Simulation summary

| Crystal | Symmetry | Theory | Calculated E_gap [eV] |
|---|---|---|---|
| intermetallic V₄Cr | I4/m, no. 87 | r2SCAN | 0.00 |